At the perturbation theory (r²SCAN) level, ZnSb2 [Pna21] shows an ε<sub>∞</sub> used in AMSET of 12.8. At the perturbation theory (r²SCAN) level, ordered Cd<sub>0.5</sub>Zn<sub>0.5</sub>Sb [P2<sub>1</sub>/c] shows an ε<sub>∞</sub> used in AMSET of 22.3.